First-principles data

compound; space group; case; method; remark; result
wurtzite AlN; P6_3mc; Ir atom occupying an Al lattice site (IrAl), charge 0, spin 1, about C3v symmetry, nucleus: N with 3 Al at 1.85 to 1.88 Å and 1 Ir at 2.07 Å, 2.07 Å from the atom with the most spin, mean of 3 alike; DD-PBE0 on HSE06 geometries; -; "¹⁴N Fermi contact hyperfine constant 6.28 MHz; axial part b of the ¹⁴N hyperfine interaction (A∥ = a_iso + 2b) -2.24 MHz; ¹⁴N nuclear quadrupole coupling constant 1.90 MHz; net spin within the atom's Voronoi cell 0.172 electrons"
α-GaN; -; Ca-Li pair (CaGa–LiGa), charge -2, spin 1/2, about Cs symmetry, nucleus: N with 2 Ga at 1.90 Å, 1 Li at 2.07 Å and 1 Ca at 2.19 Å, with the most spin; DD-PBE0 on HSE06 geometries; -; "¹⁴N Fermi contact hyperfine constant 26.2 MHz; axial part b of the ¹⁴N hyperfine interaction (A∥ = a_iso + 2b) 36.9 MHz; ¹⁴N nuclear quadrupole coupling constant 4.75 MHz; net spin within the atom's Voronoi cell 0.796 electrons"
BN; F-43m; H-H pair (H_i–H_i), charge +1, spin 1/2, about C3v symmetry, nucleus: N with 4 B at 1.51 to 1.58 Å, 2.01 Å from the atom with the most spin, mean of 3 alike; HSE; this charge is never the stable one; "¹⁴N Fermi contact hyperfine constant 5.89 MHz; axial part b of the ¹⁴N hyperfine interaction (A∥ = a_iso + 2b) 2.72 MHz; ¹⁴N nuclear quadrupole coupling constant 0.77 MHz; asymmetry parameter of the electric-field-gradient (EFG) tensor 0.51; net spin within the atom's Voronoi cell 0.036 electrons; s-projected spin magnetization within the atom's PAW sphere 0.002 electrons"